DFT results

B$_{3}$NP$_{2}$ (Imm2) by GGA-PBEsol -> atomic volume 10 A^3/atom
KLa2RuO6 (C2/m) by r²SCAN (remark: not the ground state) -> atomic volume 15 A^3/atom
In$_{3}$GaAlN$_{5}$ (Cm), under 4 GPa pressure by PET-OMat-S (machine-learned potential) -> atomic volume 14 A^3/atom
NaAgYInI$_{6}$ (R3) by HSE -> atomic volume 41 A^3/atom
L12 ScAl$_{3}$ (Pm-3m) by PET-OMAD-S (machine-learned potential) -> atomic volume 17 A^3/atom
AlB$_{3}$P$_{4}$ (R3m) by GGA-PBEsol -> atomic volume 13 A^3/atom
CaPd2Ga3 (P6/mmm) by PET-MAD-S 1.6 (machine-learned potential) -> atomic volume 18 A^3/atom
TaW$_{5}$ (Cmmm) by LDA -> atomic volume 16 A^3/atom
NbNi$_{2}$ (P6/mmm) by LDA -> atomic volume 12 A^3/atom
Ag$_{2}$Ga$_{5}$Al (I4/mmm) by MACE-MPA-0 (machine-learned potential) -> atomic volume 18 A^3/atom
K$_{2}$SnZn$_{2}$Te$_{4}$ (C2/m) by HISS -> atomic volume 33 A^3/atom
Nb$_{4}$CuAg (P4mm) by GGA-PBEsol -> atomic volume 17 A^3/atom
MgHg$_{4}$S$_{4}$Se (R3m), -0.8% (0001) biaxial strain by CHGNet 0.3.0 (machine-learned potential) -> atomic volume 27 A^3/atom
Sn$_{2}$TiS$_{2}$Se$_{4}$ (P-3m1), -1.5% (0001) biaxial strain by rVV10 -> atomic volume 24 A^3/atom
CaMgSF$_{2}$ (P4mm) by AM05 -> atomic volume 16 A^3/atom
VFeP (P6$_{3}$/mmc) by HSE12 -> atomic volume 11 A^3/atom
Ru4C2SSe (P-6m2) by LDA -> atomic volume 12 A^3/atom
GaAlInB$_{2}$N$_{5}$ (Cm) by MACE-MPA-0 (machine-learned potential) -> atomic volume 10 A^3/atom
NiSn2 (Fm-3m) by LDA -> atomic volume 19 A^3/atom
Ba$_{2}$RuCuN (P4/mmm) by GGA-PBEsol -> atomic volume 24 A^3/atom
LiBaInSb$_{2}$ (I-4m2) by GGA-PBEsol -> atomic volume 29 A^3/atom
ScPdGa (P-6m2) by HSE12 -> atomic volume 17 A^3/atom
Fr$_{2}$Tl$_{3}$InCl$_{6}$ (Amm2) by r2SCAN+rVV10 -> atomic volume 36 A^3/atom
ScYPt$_{2}$ (P4/mmm) by HSEsol+SOC -> atomic volume 19 A^3/atom